First-principles data

When Yb3GdCu8 (P-4m2, #115) is calculated with r²SCAN (remark: 4f levels left out), the calculated Eg is 0.00 eV. When RbMgSb (P4/nmm) is calculated with LDA, the volume is 31.6 Å³ per atom. When a (010)-oriented surface of In2F3 (C2/m, #12) (film 6.5 angstroms in thickness) is calculated with HSE, the calculated Eg is 1.88 eV. When the (010) surface of CoSn4 (Ccce) (5.7 Å film) is calculated with r²SCAN (remark: doubtful: this method may have relaxed the cell to another structure than the given one), the average DOS within approximately ±0.2 eV of the Fermi level is 0.540 states/eV per atom. When a (100)-oriented surface of ScMo5 (Cmmm, #65) (film 11.1 angstroms in thickness) is calculated with optPBE-vdW, the vacuum work function is 4.51 eV. We ran LDA on the (100) surface of LaNiRuGe2 (I-4m2) (10.2 Å film) (remark: doubtful: it includes the strain energy of another functional's geometry) and found that its surface energy per unit area is 1.61 J/m2. We ran HSE on Fe_Cu in CuWO3F2 (P21/m, #11) (substitution level 1/4) (remark: doubtful) and found that its calculated maximum bandgap in the neighbourhood of the Fermi energy is 0.736 eV. When a neutral Cs vacancy in CsKNa2Te2 (P4mm) (24-atom cell) is calculated with GGA-PBEsol (remark: doubtful), the net spin magnetic moment per cell is 0.222 Bohr magnetons and the maximum site-projected spin moment is 0.025 Bohr magnetons. We ran HISS on a (010)-oriented surface of RbCdGeAs2 (P-1, #2) (film 15.6 angstroms in thickness) (remark: doubtful: it includes the strain energy of another functional's geometry) and found that its surface energy per unit area is 0.27 J/m2. When Pt_Zn in ZnTe (zinc telluride) (P6422, #181) (substitution level 1/12) is calculated with r²SCAN (remark: doubtful), the substitution energy is 1.29 eV. When Ca4Ag4Bi3Sb (Pm, #6) is calculated with GGA-PBEsol, the energy relative to the composition-weighted average of CaAgSb and CaAgBi in their Pnma forms is 1.573 meV per atom. We ran r²SCAN on Vac_Ca^0 in Ca2RhZn3 (R-3m, #166) (supercell of 24 atoms) and found that its average outward displacement of the defect's nearest neighbors is -0.033 Å and its largest host-atom relaxation distance is 0.555 Å. When a (010)-oriented film of BeZnS2 (approximately 7 Å thick, {110} in cubic notation, with selenium replacing the outermost sulfur) is calculated with HSE, the calculated Eg is 3.73 eV. When a (100)-oriented surface of PuPt2Si2 (P4/nmm, #129) (film 6.3 angstroms in thickness) is calculated with GGA-PBEsol (remark: not the ground state), the vacuum work function is 4.16 eV. When Sc3BiS6 (P21/m, #11) is calculated with GGA-PBEsol, the CBM effective mass is 1.07 m_e. We ran HSE on a (11-20)-oriented surface of ZrAuGa (P63mc, #186) (film 4.4 angstroms in thickness) (remark: doubtful: it includes the strain energy of another functional's geometry) and found that its surface energy per unit area is 1.60 J/m2.